Simulation summary

Formula, Space group, Case, Functional, Remark, Result
gas-phase ion-pair formation e⁻ + SiF3(hmds) → SiF3⁻ + hmds⁺ (rearranged) + e⁻, -, hmds: bis(trimethylsilyl)amido, ωB97M-V//ωB97X-D3(BJ), not checked against measurements, thermochemical reaction threshold ΔE(0 K) 8.47 eV
TiAlN2, I41/amd, "I_i migration, ground state I_N with the N atom pushed out, fast direction lying in (001), p(I2) = 1 bar, infinite dilution, compound formation suppressed", r2SCAN + harmonic transition-state theory, "not checked against measurements; the small cell strains the interstitial, raising its energy; the small cell strains the saddle, raising its energy; one saddle of the network is mostly a move of host atoms, with an assumed prefactor; a lower path may have been missed; reaching this path from the most stable site may cost more", log10 permeability in atoms/(m·s) at 100 °C -235.2; log10 permeability in atoms/(m·s) at 400 °C -123.1; log10 permeability in atoms/(m·s) at 800 °C -70.9